Task: estimate the WC result for CdHg2ZnTe4 (space group I-4) (remark: doubtful: the gap is so narrow that the bands may be crossed or inverted).
Answer: calculated smallest direct gap 0.143 eV

Q: What does r2SCAN+D3(BJ) give for C8H6Te2 (space group #14)?
A: The calculated smallest direct gap is 2.125 eV.

Task: estimate the DD-PBE0 result for Ga4GePb4S12 (space group #114) (+2.4% biaxial strain in the (001) plane).
Answer: calculated smallest direct gap 3.407 eV
Experiment gives unstrained Ga4GePb4S12 (tetragonal, P-421c) a band gap of 2.35 eV (approximate).

Task: estimate the B1WC result for ordered Ga0.625Al0.375P0.75As0.25 (space group #8).
Answer: calculated smallest direct gap 2.512 eV

Q: What does DD-PBE0 give for CTe2 (carbon ditelluride) (space group #60) (-1.2% biaxial strain in the (001) plane)?
A: The calculated smallest direct gap is 1.705 eV.

Q: What does GW (G₀W₀@HSE06) give for Bi2Ca5O2 (space group #123) (+2.4% biaxial strain in the (001) plane)?
A: The calculated smallest direct gap is 2.254 eV and the median energy of the optical transitions is 5.182 eV.

Q: What does HSE06 give for CaK2Se2 (space group #164) (+1.6% biaxial strain in the (10-10) plane)?
A: The calculated smallest direct gap is 2.948 eV, the energy relative to the unstrained cell is 1.632 meV/atom and the mean in-plane stress, positive in tension is 0.485 GPa.

Task: estimate the PBE0 result for InGaAlAs3 (space group P3m1).
Answer: calculated smallest direct gap 1.471 eV

Q: What does HSE06 give for ordered KCuS0.5Te0.5 (space group #38) (on the lattice of Rb2Cu2STe)?
A: The calculated smallest direct gap is 2.516 eV.

Q: What does BEEF-vdW give for CdCu2Te4Zr (space group #39) (remark: doubtful: the gap is so narrow that the bands may be crossed or inverted)?
A: The calculated smallest direct gap is 0.039 eV.

Q: What does GW (G₀W₀@r2SCAN) give for tetrafluoromethane phase II (+1.5% biaxial strain in the (001) plane)?
A: The calculated smallest direct gap is 14.65 eV.

Task: estimate the r2SCANh result for AgPt2S4 (space group #10).
Answer: calculated smallest direct gap 1.504 eV

Task: estimate the HSE06 result for titania-II.
Answer: calculated smallest direct gap 4.271 eV
When TiO2 (anatase, I41/amd) is measured, the smallest direct gap is 3.5 eV.

Q: What does HSE06 give for Pb2SrTe3 (space group #164) (on the lattice of SrCa2Te3)?
A: The calculated smallest direct gap is 1.656 eV and the median energy of the optical transitions is 3.439 eV.

Task: estimate the rev-vdW-DF2 result for GeS7Sb4 (space group #164) (+1.5% biaxial strain in the (0001) plane).
Answer: calculated smallest direct gap 0.259 eV

Task: estimate the MN15 result for C12H14Cl4N4O2Pt (space group #2) (at 3 GPa).
Answer: calculated smallest direct gap 4.695 eV